Relaxed structures from a DFT study of the etch step (*N)2(*NH)SiF + HF(g) + NH3(g) → (*N)2SiF2···*NH2 + NH3(g) (HF adding across the Si-N back bond (to *NH), with NH3 as the proton's relay) on β-Si3N4(0001) with 6.0 NH2 and 6.0 NH per nm²

They can include metastable forms and reference structures, such as a clean host or a free molecule. Learned potentials proposed many of the starting structures, and made any amorphous part.

A slab (F2H47N69Si45), relaxed in r2SCAN+rVV10 with the first 60 atoms held:
163
Lattice="13.1581 0 0 -6.5791 11.3953 0 0 0 25" pbc="T T F"
H 10.907 0.976 6
H 6.859 1.361 6
H 1.971 1.461 6
H 4.328 4.775 6
H 0.28 5.159 6
H 8.55 5.26 6
H -2.251 8.573 6
H 6.859 8.958 6
H 1.971 9.058 6
H 4.546 1.866 6.36
H -0.657 2.727 6.36
H 9.269 3.005 6.359
H -2.033 5.664 6.36
H 5.922 6.525 6.36
H 2.689 6.803 6.359
H 4.546 9.463 6.36
H -0.657 10.323 6.36
H -3.89 10.602 6.359
N 8.772 0 7.197
Si 10.487 0.212 7.197
Si 7.731 1.379 7.197
Si 1.52 2.207 7.197
N -0.203 2.392 7.197
N 4.609 2.426 7.197
N 8.752 2.779 7.197
N 2.193 3.798 7.197
Si 3.908 4.011 7.197
Si 1.152 5.177 7.197
Si 8.099 6.006 7.197
N -1.97 6.225 7.197
N 6.376 6.191 7.197
N 2.173 6.577 7.197
N -4.386 7.597 7.197
Si -2.672 7.809 7.197
Si 7.731 8.975 7.197
Si 1.52 9.804 7.197
N -0.203 9.989 7.197
N 4.609 10.023 7.197
N -4.406 10.375 7.197
N 4.386 0 8.649
N 10.985 1.02 8.649
N 1.97 1.372 8.649
N 6.783 1.406 8.649
Si 5.059 1.591 8.649
Si -1.152 2.42 8.649
Si 9.251 3.586 8.649
N -2.193 3.799 8.649
N 4.406 4.818 8.649
N 0.203 5.205 8.649
N 8.549 5.171 8.649
Si -1.52 5.389 8.649
Si 5.427 6.218 8.649
Si 2.672 7.384 8.649
N 4.386 7.597 8.649
N -2.173 8.617 8.649
N 1.97 8.969 8.649
N 6.782 9.003 8.649
Si 5.059 9.188 8.649
Si -1.152 10.017 8.649
Si -3.908 11.183 8.649
N 8.774 0.001 10.13
Si 10.495 0.201 10.103
Si 7.74 1.39 10.101
Si 1.507 2.215 10.089
N -0.219 2.391 10.098
N 4.617 2.414 10.094
N 8.761 2.793 10.096
N 2.193 3.803 10.125
Si 3.915 4.002 10.104
Si 1.157 5.191 10.103
Si 8.084 6.005 10.103
N -1.961 6.211 10.094
N 6.358 6.188 10.096
N 2.18 6.592 10.096
N 8.771 7.595 10.128
Si -2.666 7.796 10.102
Si 7.737 8.984 10.102
Si 1.506 9.807 10.102
N -0.219 9.989 10.095
N 4.617 10.01 10.094
N -4.401 10.39 10.095
N 1.969 1.389 11.538
Si 5.076 1.581 11.548
N 10.992 1.001 11.561
N 6.796 1.413 11.555
Si -1.162 2.405 11.564
Si 9.248 3.603 11.558
N 4.41 4.798 11.562
N 0.216 5.215 11.558
N 8.53 5.174 11.557
Si -1.504 5.388 11.558
Si 5.415 6.205 11.56
Si 2.667 7.405 11.554
N -2.173 8.602 11.554
N 1.954 8.978 11.556
N 6.794 9.01 11.553
Si 5.077 9.184 11.556
Si -1.166 10.002 11.556
Si -3.914 11.197 11.556
N -2.195 11.394 11.649
N -2.189 3.797 11.656
N 4.386 7.597 11.651
N 4.562 2.454 12.924
N 8.752 2.724 12.936
N 6.42 6.226 12.944
N -2.028 6.258 12.931
N 2.164 6.529 12.932
N -0.16 10.01 12.936
N 4.562 10.049 12.936
N -4.436 10.345 12.933
Si 10.475 0.225 13.024
Si 7.724 1.361 13.017
Si 1.539 2.241 12.962
N -0.149 2.408 12.954
Si 3.9 4.024 13.036
Si 1.131 5.17 13.033
Si 8.118 6.014 13.02
Si -2.688 7.834 13.022
Si 7.719 8.971 13.022
Si 1.534 9.802 13.023
N 2.193 3.806 13.173
N -4.392 7.606 13.18
N 2.19 11.392 13.187
H 9.505 2.682 13.622
H -0.467 3.108 13.629
H -2.435 5.626 13.62
H 6.106 6.943 13.601
H 4.175 9.413 13.631
H -0.524 10.647 13.64
H 4.359 1.83 13.695
H 2.835 6.629 13.684
H -3.784 10.43 13.706
F 2.01 1.401 14.261
N 10.909 1.128 14.429
N 6.727 1.324 14.438
N 0.14 5.09 14.432
N 8.684 5.182 14.424
N -2.238 8.717 14.438
N 6.715 8.883 14.428
N 2.079 8.972 14.44
N 4.42 4.735 14.513
H 5.314 5.206 14.501
H -0.555 5.818 14.525
H 11.886 1.334 14.58
H 6.193 2.161 14.629
H 8.373 4.231 14.563
H 1.682 8.066 14.647
H -1.252 8.868 14.595
H 6.088 9.66 14.585
H 3.749 5.205 15.109
H 10.458 0.833 15.283
H 7.236 1.039 15.265
H 0.678 4.995 15.29
H 8.634 5.716 15.28
H -2.692 8.392 15.281
H 7.223 8.657 15.272
H 2.103 9.544 15.273
H 2.638 2.223 16.037
H 3.98 3.159 16.014
N 3.174 2.892 16.581
F 2.157 5.146 16.624
H 2.52 4.187 16.682
H 3.488 2.45 17.435

A slab (F2H47N69Si45), relaxed in r2SCAN+rVV10 with the first 60 atoms held:
163
Lattice="13.1581 0 0 -6.5791 11.3953 0 0 0 25" pbc="T T F"
H 10.907 0.976 6
H 6.859 1.361 6
H 1.971 1.461 6
H 4.328 4.775 6
H 0.28 5.159 6
H 8.55 5.26 6
H -2.251 8.573 6
H 6.859 8.958 6
H 1.971 9.058 6
H 4.546 1.866 6.36
H -0.657 2.727 6.36
H 9.269 3.005 6.359
H -2.033 5.664 6.36
H 5.922 6.525 6.36
H 2.689 6.803 6.359
H 4.546 9.463 6.36
H -0.657 10.323 6.36
H -3.89 10.602 6.359
N 8.772 0 7.197
Si 10.487 0.212 7.197
Si 7.731 1.379 7.197
Si 1.52 2.207 7.197
N -0.203 2.392 7.197
N 4.609 2.426 7.197
N 8.752 2.779 7.197
N 2.193 3.798 7.197
Si 3.908 4.011 7.197
Si 1.152 5.177 7.197
Si 8.099 6.006 7.197
N -1.97 6.225 7.197
N 6.376 6.191 7.197
N 2.173 6.577 7.197
N -4.386 7.597 7.197
Si -2.672 7.809 7.197
Si 7.731 8.975 7.197
Si 1.52 9.804 7.197
N -0.203 9.989 7.197
N 4.609 10.023 7.197
N -4.406 10.375 7.197
N 4.386 0 8.649
N 10.985 1.02 8.649
N 1.97 1.372 8.649
N 6.783 1.406 8.649
Si 5.059 1.591 8.649
Si -1.152 2.42 8.649
Si 9.251 3.586 8.649
N -2.193 3.799 8.649
N 4.406 4.818 8.649
N 0.203 5.205 8.649
N 8.549 5.171 8.649
Si -1.52 5.389 8.649
Si 5.427 6.218 8.649
Si 2.672 7.384 8.649
N 4.386 7.597 8.649
N -2.173 8.617 8.649
N 1.97 8.969 8.649
N 6.782 9.003 8.649
Si 5.059 9.188 8.649
Si -1.152 10.017 8.649
Si -3.908 11.183 8.649
N 8.774 0.003 10.121
Si 10.493 0.203 10.102
Si 7.74 1.391 10.102
Si 1.506 2.216 10.089
N -0.22 2.389 10.1
N 4.616 2.412 10.098
N 8.761 2.797 10.099
N 2.191 3.801 10.119
Si 3.914 4.001 10.106
Si 1.158 5.191 10.102
Si 8.084 6.002 10.106
N -1.959 6.208 10.1
N 6.363 6.187 10.094
N 2.174 6.592 10.094
N -4.384 7.595 10.134
Si -2.662 7.794 10.104
Si 7.742 8.982 10.09
Si 1.509 9.807 10.106
N -0.22 9.986 10.096
N 4.62 10.016 10.09
N -4.399 10.388 10.094
N 1.966 1.384 11.538
Si 2.666 7.41 11.547
N 6.794 9.012 11.545
Si 5.065 9.173 11.538
Si -3.904 11.204 11.547
N 10.998 0.989 11.565
N 6.799 1.412 11.556
Si 5.082 1.587 11.557
Si -1.16 2.396 11.568
Si 9.245 3.603 11.566
N 4.405 4.795 11.56
N 0.223 5.22 11.564
N 8.531 5.181 11.569
Si -1.498 5.38 11.563
Si 5.406 6.203 11.551
N 4.382 7.595 11.598
N -2.173 8.598 11.563
N 1.953 8.982 11.559
Si -1.16 10.002 11.558
N -2.19 11.394 11.65
N -2.188 3.791 11.662
N 4.572 2.452 12.938
N 8.748 2.722 12.945
N -2.024 6.243 12.943
N 6.413 6.263 12.926
N 2.195 6.527 12.931
N -0.169 10 12.946
N 4.566 10.025 12.934
N -4.411 10.332 12.926
Si 10.474 0.202 13.024
Si 7.729 1.348 13.022
Si 1.55 2.244 12.966
N -0.143 2.401 12.957
Si 1.161 5.176 13.026
Si 8.09 6.01 13.033
Si -2.675 7.82 13.028
Si 7.757 8.956 12.962
Si 1.526 9.794 13.049
Si 3.915 4.025 13.053
N 2.201 3.808 13.152
N 8.768 7.6 13.204
N 2.198 11.381 13.153
H 9.502 2.673 13.629
H -0.467 3.102 13.626
H -2.441 5.611 13.625
H -0.512 10.666 13.636
H 4.36 1.838 13.715
H 2.802 6.745 13.715
H 5.9 6.664 13.716
H 4.347 9.35 13.671
H -3.71 10.364 13.66
F 2.018 1.401 14.258
H 6.249 10.054 14.316
N 10.916 1.088 14.435
N 6.745 1.263 14.44
N 0.173 5.092 14.436
N 8.638 5.181 14.443
N 4.477 4.682 14.532
N -2.219 8.683 14.465
H -1.23 8.888 14.548
N 1.835 8.996 14.537
N 6.755 9.176 14.457
H 11.884 1.333 14.581
H 8.359 4.217 14.557
H 5.489 4.672 14.586
H -0.507 5.82 14.592
H 1.347 8.112 14.617
H 6.183 2.057 14.708
H 5.941 8.465 14.678
H 4.195 5.608 14.836
F 4.714 7.745 14.781
H 2.785 8.836 14.86
H 7.209 0.855 15.24
H 10.465 0.79 15.289
H 0.664 4.843 15.283
H 8.537 5.7 15.305
H -2.539 8.191 15.292
H 7.397 9.336 15.256
H -3.495 10.081 15.876
H -4.554 11.308 15.888
N -4.396 10.372 16.25
H -4.294 10.454 17.254

A slab (F2H47N69Si45), relaxed in r2SCAN+rVV10 with the first 60 atoms held:
163
Lattice="13.1581 0 0 -6.5791 11.3953 0 0 0 25" pbc="T T F"
H 10.907 0.976 6
H 6.859 1.361 6
H 1.971 1.461 6
H 4.328 4.775 6
H 0.28 5.159 6
H 8.55 5.26 6
H -2.251 8.573 6
H 6.859 8.958 6
H 1.971 9.058 6
H 4.546 1.866 6.36
H -0.657 2.727 6.36
H 9.269 3.005 6.359
H -2.033 5.664 6.36
H 5.922 6.525 6.36
H 2.689 6.803 6.359
H 4.546 9.463 6.36
H -0.657 10.323 6.36
H -3.89 10.602 6.359
N 8.772 0 7.197
Si 10.487 0.212 7.197
Si 7.731 1.379 7.197
Si 1.52 2.207 7.197
N -0.203 2.392 7.197
N 4.609 2.426 7.197
N 8.752 2.779 7.197
N 2.193 3.798 7.197
Si 3.908 4.011 7.197
Si 1.152 5.177 7.197
Si 8.099 6.006 7.197
N -1.97 6.225 7.197
N 6.376 6.191 7.197
N 2.173 6.577 7.197
N -4.386 7.597 7.197
Si -2.672 7.809 7.197
Si 7.731 8.975 7.197
Si 1.52 9.804 7.197
N -0.203 9.989 7.197
N 4.609 10.023 7.197
N -4.406 10.375 7.197
N 4.386 0 8.649
N 10.985 1.02 8.649
N 1.97 1.372 8.649
N 6.783 1.406 8.649
Si 5.059 1.591 8.649
Si -1.152 2.42 8.649
Si 9.251 3.586 8.649
N -2.193 3.799 8.649
N 4.406 4.818 8.649
N 0.203 5.205 8.649
N 8.549 5.171 8.649
Si -1.52 5.389 8.649
Si 5.427 6.218 8.649
Si 2.672 7.384 8.649
N 4.386 7.597 8.649
N -2.173 8.617 8.649
N 1.97 8.969 8.649
N 6.782 9.003 8.649
Si 5.059 9.188 8.649
Si -1.152 10.017 8.649
Si -3.908 11.183 8.649
N 8.775 0.005 10.12
Si 10.493 0.205 10.103
Si 7.741 1.393 10.102
Si 1.508 2.218 10.088
N -0.219 2.392 10.1
N 4.617 2.413 10.098
N 8.763 2.797 10.1
N 2.191 3.803 10.119
Si 3.914 4.002 10.106
Si 1.158 5.193 10.103
Si 8.084 6.002 10.101
N -1.957 6.211 10.101
N 6.362 6.184 10.094
N 2.174 6.593 10.095
N -4.384 7.592 10.119
Si -2.665 7.795 10.101
Si 7.74 8.976 10.089
Si 1.509 9.809 10.105
N -0.219 9.987 10.095
N 4.619 10.017 10.09
N -4.399 10.384 10.103
N 1.976 1.394 11.539
Si 2.666 7.412 11.548
N 6.787 8.984 11.535
Si 5.064 9.174 11.539
N 10.999 0.997 11.563
N 6.802 1.413 11.556
Si 5.084 1.588 11.557
Si -1.16 2.404 11.567
Si 9.247 3.607 11.567
N 4.402 4.798 11.561
N 0.225 5.221 11.565
N 8.537 5.184 11.561
Si -1.496 5.391 11.568
Si 5.407 6.203 11.55
N 4.382 7.595 11.605
N -2.19 8.609 11.554
N 1.961 8.986 11.557
Si -1.162 10.002 11.557
Si -3.904 11.207 11.552
N 4.389 0.002 11.652
N -2.186 3.8 11.669
N 4.577 2.457 12.937
N 8.743 2.731 12.948
N 6.416 6.242 12.926
N 2.189 6.535 12.934
N -0.158 10.004 12.934
N 4.588 10.037 12.935
N -4.46 10.356 12.937
Si 10.486 0.208 13.024
Si 7.733 1.35 13.021
Si 1.551 2.256 12.96
N -0.141 2.406 12.956
Si 1.159 5.183 13.03
Si 8.099 6.017 13.021
N -2.001 6.267 12.952
Si -2.682 7.83 13.029
Si 7.732 8.958 12.964
Si 1.534 9.801 13.044
Si 3.916 4.028 13.053
N 2.202 3.816 13.158
N 8.761 7.612 13.157
N 2.208 11.387 13.151
H 9.495 2.687 13.634
H -0.466 3.105 13.626
H -2.408 5.636 13.642
H -0.508 10.644 13.644
H 4.385 1.849 13.723
H 5.909 6.631 13.722
H 2.798 6.753 13.716
H 4.374 9.374 13.681
H -4.264 10.839 13.802
F 2.023 1.397 14.246
N 10.918 1.099 14.437
N 6.75 1.262 14.441
N 0.178 5.091 14.444
N 8.668 5.209 14.433
N 4.473 4.679 14.536
N -2.182 8.561 14.518
N 1.84 9.008 14.536
N 6.778 9.092 14.492
H 11.885 1.339 14.593
H 8.38 4.257 14.599
H 5.485 4.695 14.59
H -0.5 5.817 14.623
H 1.364 8.118 14.617
H 5.864 8.436 14.632
H -1.175 8.662 14.579
H 6.405 10.037 14.564
H 6.206 2.066 14.718
H -2.564 9.491 14.656
F 4.7 7.77 14.785
H 4.16 5.588 14.86
H 2.791 8.861 14.862
H 7.218 0.849 15.237
H 10.457 0.805 15.286
H 0.669 4.816 15.283
H 8.68 5.76 15.278
H 7.421 8.914 15.298
H -3.636 8.17 16.087
N -4.471 8.431 16.617
H 8.376 7.621 17.14
H -4.176 9.115 17.306

A slab (F2H47N69Si45), relaxed in r2SCAN+rVV10 with the first 60 atoms held:
163
Lattice="13.1581 0 0 -6.5791 11.3953 0 0 0 25" pbc="T T F"
H 10.907 0.976 6
H 6.859 1.361 6
H 1.971 1.461 6
H 4.328 4.775 6
H 0.28 5.159 6
H 8.55 5.26 6
H -2.251 8.573 6
H 6.859 8.958 6
H 1.971 9.058 6
H 4.546 1.866 6.36
H -0.657 2.727 6.36
H 9.269 3.005 6.359
H -2.033 5.664 6.36
H 5.922 6.525 6.36
H 2.689 6.803 6.359
H 4.546 9.463 6.36
H -0.657 10.323 6.36
H -3.89 10.602 6.359
N 8.772 0 7.197
Si 10.487 0.212 7.197
Si 7.731 1.379 7.197
Si 1.52 2.207 7.197
N -0.203 2.392 7.197
N 4.609 2.426 7.197
N 8.752 2.779 7.197
N 2.193 3.798 7.197
Si 3.908 4.011 7.197
Si 1.152 5.177 7.197
Si 8.099 6.006 7.197
N -1.97 6.225 7.197
N 6.376 6.191 7.197
N 2.173 6.577 7.197
N -4.386 7.597 7.197
Si -2.672 7.809 7.197
Si 7.731 8.975 7.197
Si 1.52 9.804 7.197
N -0.203 9.989 7.197
N 4.609 10.023 7.197
N -4.406 10.375 7.197
N 4.386 0 8.649
N 10.985 1.02 8.649
N 1.97 1.372 8.649
N 6.783 1.406 8.649
Si 5.059 1.591 8.649
Si -1.152 2.42 8.649
Si 9.251 3.586 8.649
N -2.193 3.799 8.649
N 4.406 4.818 8.649
N 0.203 5.205 8.649
N 8.549 5.171 8.649
Si -1.52 5.389 8.649
Si 5.427 6.218 8.649
Si 2.672 7.384 8.649
N 4.386 7.597 8.649
N -2.173 8.617 8.649
N 1.97 8.969 8.649
N 6.782 9.003 8.649
Si 5.059 9.188 8.649
Si -1.152 10.017 8.649
Si -3.908 11.183 8.649
N 8.772 0.002 10.122
Si 10.492 0.2 10.102
Si 7.741 1.39 10.101
Si 1.503 2.213 10.089
N -0.222 2.391 10.102
N 4.615 2.414 10.097
N 8.761 2.794 10.098
N 2.19 3.802 10.129
Si 3.909 3.998 10.089
Si 1.155 5.195 10.104
Si 8.09 6.005 10.102
N -1.957 6.209 10.098
N 6.364 6.182 10.091
N 2.179 6.59 10.095
N -4.384 7.593 10.117
Si -2.666 7.796 10.102
Si 7.737 8.981 10.107
Si 1.506 9.805 10.107
N -0.221 9.991 10.097
N 4.62 10.015 10.094
N -4.404 10.392 10.097
N 1.971 1.395 11.542
Si 5.08 1.575 11.549
N 4.406 4.805 11.544
Si 5.416 6.22 11.54
Si 5.084 9.18 11.548
N 10.986 0.997 11.563
N 6.794 1.415 11.554
Si -1.171 2.4 11.565
Si 9.241 3.603 11.565
N 0.222 5.213 11.567
N 8.524 5.175 11.561
Si -1.504 5.39 11.567
Si 2.67 7.413 11.55
N 4.388 7.599 11.606
N -2.182 8.603 11.553
N 1.952 8.98 11.558
N 6.799 8.996 11.557
Si -1.168 9.998 11.56
Si -3.918 11.194 11.56
N 4.381 0 11.655
N -2.193 3.798 11.666
N 4.569 2.46 12.933
N 8.737 2.725 12.947
N 6.402 6.209 12.937
N -2.015 6.267 12.942
N 2.212 6.513 12.926
N -0.168 9.992 12.94
N 4.555 10.035 12.926
N -4.453 10.36 12.939
Si 10.471 0.206 13.025
Si 7.724 1.346 13.018
Si 1.529 2.233 12.967
N -0.155 2.407 12.958
Si 3.877 4.012 12.964
Si 1.151 5.192 13.031
Si 8.104 6.021 13.02
Si -2.701 7.839 13.025
Si 1.525 9.793 13.048
N 8.754 7.602 13.145
Si 7.714 8.979 13.051
N 2.194 3.805 13.194
N 2.191 11.385 13.153
H 9.494 2.674 13.629
H -0.488 3.094 13.635
H -2.428 5.639 13.631
H 4.331 1.834 13.693
H 5.943 6.743 13.675
H 2.795 6.765 13.726
H 4.48 9.419 13.728
H -3.818 10.46 13.723
H -0.545 10.599 13.662
F 2.003 1.409 14.272
N 10.904 1.096 14.44
N 6.735 1.274 14.442
H 5.548 4.74 14.387
N 0.165 5.119 14.441
N 8.653 5.2 14.434
N -2.287 8.722 14.443
N 4.53 4.771 14.467
N 1.819 8.989 14.536
N 6.874 9.089 14.542
H 11.882 1.286 14.602
H 8.396 4.236 14.58
H -0.527 5.844 14.567
H 1.281 8.134 14.619
H 6.22 2.099 14.709
H 4.342 5.876 14.681
H -1.322 8.875 14.69
H 6.42 9.983 14.682
F 4.32 7.202 14.832
H 2.763 8.756 14.827
H 6.244 8.363 14.864
H 7.218 0.874 15.236
H -2.868 8.542 15.249
H 10.445 0.779 15.283
H 4.254 4.164 15.261
H 0.662 4.924 15.3
H 8.626 5.741 15.287
H 2.987 2.192 15.915
N 3.775 2.605 16.407
H 4.431 1.848 16.57
H 3.439 2.891 17.319

A slab (F2H47N69Si45), relaxed in r2SCAN+rVV10 with the first 60 atoms held:
163
Lattice="13.1581 0 0 -6.5791 11.3953 0 0 0 25" pbc="T T F"
H 10.907 0.976 6
H 6.859 1.361 6
H 1.971 1.461 6
H 4.328 4.775 6
H 0.28 5.159 6
H 8.55 5.26 6
H -2.251 8.573 6
H 6.859 8.958 6
H 1.971 9.058 6
H 4.546 1.866 6.36
H -0.657 2.727 6.36
H 9.269 3.005 6.359
H -2.033 5.664 6.36
H 5.922 6.525 6.36
H 2.689 6.803 6.359
H 4.546 9.463 6.36
H -0.657 10.323 6.36
H -3.89 10.602 6.359
N 8.772 0 7.197
Si 10.487 0.212 7.197
Si 7.731 1.379 7.197
Si 1.52 2.207 7.197
N -0.203 2.392 7.197
N 4.609 2.426 7.197
N 8.752 2.779 7.197
N 2.193 3.798 7.197
Si 3.908 4.011 7.197
Si 1.152 5.177 7.197
Si 8.099 6.006 7.197
N -1.97 6.225 7.197
N 6.376 6.191 7.197
N 2.173 6.577 7.197
N -4.386 7.597 7.197
Si -2.672 7.809 7.197
Si 7.731 8.975 7.197
Si 1.52 9.804 7.197
N -0.203 9.989 7.197
N 4.609 10.023 7.197
N -4.406 10.375 7.197
N 4.386 0 8.649
N 10.985 1.02 8.649
N 1.97 1.372 8.649
N 6.783 1.406 8.649
Si 5.059 1.591 8.649
Si -1.152 2.42 8.649
Si 9.251 3.586 8.649
N -2.193 3.799 8.649
N 4.406 4.818 8.649
N 0.203 5.205 8.649
N 8.549 5.171 8.649
Si -1.52 5.389 8.649
Si 5.427 6.218 8.649
Si 2.672 7.384 8.649
N 4.386 7.597 8.649
N -2.173 8.617 8.649
N 1.97 8.969 8.649
N 6.782 9.003 8.649
Si 5.059 9.188 8.649
Si -1.152 10.017 8.649
Si -3.908 11.183 8.649
N 8.773 0 10.124
Si 10.495 0.199 10.107
Si 7.741 1.389 10.098
Si 1.506 2.216 10.088
N -0.218 2.387 10.097
N 4.616 2.415 10.096
N 8.76 2.793 10.094
N 2.192 3.804 10.124
Si 3.913 4.002 10.102
Si 1.16 5.195 10.101
Si 8.084 6.005 10.103
N -1.959 6.213 10.093
N 6.359 6.186 10.096
N 2.18 6.597 10.098
N -4.386 7.595 10.125
Si -2.667 7.796 10.101
Si 7.735 8.981 10.102
Si 1.508 9.806 10.104
N -0.22 9.99 10.099
N 4.617 10.008 10.094
N -4.401 10.387 10.097
N 1.975 1.392 11.536
Si 9.257 3.607 11.549
N 10.987 0.995 11.562
N 6.794 1.415 11.552
Si 5.074 1.585 11.552
Si -1.164 2.392 11.563
N -2.182 3.793 11.647
N 4.406 4.801 11.559
N 0.219 5.22 11.556
N 8.538 5.178 11.556
Si -1.5 5.381 11.552
Si 5.415 6.207 11.56
Si 2.663 7.408 11.563
N -2.18 8.604 11.557
N 1.949 8.982 11.562
N 6.793 8.995 11.551
Si 5.075 9.184 11.557
Si -1.169 10.005 11.556
Si -3.916 11.198 11.553
N 4.382 0.001 11.654
N 4.384 7.596 11.654
N -0.145 2.399 12.946
N 4.554 2.454 12.932
N 8.759 2.74 12.927
N -2.02 6.247 12.927
N 6.421 6.203 12.944
N 2.162 6.536 12.946
N -0.162 10.004 12.94
N 4.571 10.057 12.932
N -4.45 10.34 12.924
Si 7.746 1.375 13
Si 1.539 2.24 12.96
Si 3.897 4.031 13.025
Si 1.138 5.172 13.024
Si 8.118 5.998 13.029
Si -2.693 7.816 13.01
Si 7.71 8.961 13.024
Si 1.539 9.811 13.033
Si 10.48 0.23 13.05
N 8.763 0.006 13.169
N 2.192 3.806 13.172
N 8.764 7.599 13.18
H 9.48 2.74 13.644
H -0.487 3.072 13.632
H -2.441 5.615 13.608
H 2.909 6.507 13.639
H 6.08 6.876 13.629
H 4.346 1.837 13.709
H 4.22 9.428 13.65
H -0.619 10.443 13.73
H -3.911 10.546 13.754
F 2.016 1.407 14.259
H 6.318 2.46 14.419
N 4.334 4.909 14.441
N 0.139 5.071 14.425
N 8.7 5.199 14.441
N 6.723 8.891 14.438
N 2.08 9.005 14.45
N 10.916 1.049 14.472
N 6.867 1.607 14.5
N -2.188 8.622 14.475
H 5.306 5.135 14.59
H -0.548 5.791 14.585
H 1.791 8.061 14.647
H -1.185 8.594 14.623
H 6.109 9.672 14.617
H 11.861 1.325 14.675
H 8.46 4.245 14.668
H 6.201 0.906 14.835
H 10.248 1.275 15.197
H 3.883 4.606 15.292
H 0.604 4.791 15.276
H 8.724 5.766 15.276
H -2.647 8.198 15.274
H 7.218 8.623 15.277
H 2.182 9.57 15.28
H -2.305 10.534 15.267
H 3.555 0.592 15.513
H 7.905 1.91 15.485
N 4.437 0.096 15.592
F 8.682 2.201 16.092
H 4.653 0.042 16.581
